1. triclinic ordered Hf0.875Ti0.125O2 in P1, no. 1, Dy_Hf defect, 1a position with (x, y, z) = (0.97, 0.99, 0.49): r2SCAN with HSE06 band edges ZPL of the conduction-band-to-defect transition (initial charge state 0) 3.90 eV, relaxation energy for electron capture in charge state 0 1.22 eV, mean phonon energy ħω for electron capture at q = 0 55 meV, lower bound on the HR factor for electron capture at charge 0 22.1, classical CC-diagram barrier to nonradiative electron trapping by a defect of charge 0 1.47 eV, PL peak position for radiative electron capture by the 0 charge state 2.68 eV
2. monoclinic ScSrTe4Y in P2/m, no. 10, (111) slab, top layer Te, then SrYScTe2, from the bulk band edges: r2SCAN+rVV10 electron affinity χ 4.14 eV
3. karrooite (MgO5Ti2) in Cmcm, no. 63: r2SCAN meta-GGA shortest Ti–O distance 1.80 angstrom, shortest Mg–O distance 2.00 angstrom
4. orthorhombic Ba2C2F3O6Y in Pbcn, no. 60, N_O defect, 8d site (0.2, 0.12, 0.86): r2SCAN with HSE06 band edges (+1/0) thermodynamic transition level above the valence band edge 1.14 eV, donor ionization energy (+1/0) 6.22 eV, acceptor ionization energy (0/-1) 3.10 eV, (0/-1) thermodynamic transition level below the conduction band edge 4.26 eV
5. rock-salt CaS in Fm-3m, no. 225, P_S defect, at the defect's most favorable μ limit: r2SCAN with HSE06 band edges formation energy ΔE_f with the Fermi level at the center of the bandgap 1.01 eV
6. wurtzite GaN in P63mc, Cd on Ga's site next to S on N's site: r2SCAN meta-GGA (+1/0) thermodynamic transition level above the valence band edge -0.11 eV
7. Ca4Ru2O9 in P21/c, neutral Ca vacancy, site 2a at 0 0 0, Ca-rich: r2SCAN meta-GGA formation energy 7.82 eV
8. monoclinic IrO6Y2 in P21/c, no. 14, (10-2) slab, top layer O, then O and Y: r2SCAN meta-GGA specific surface energy 0.74 J m⁻²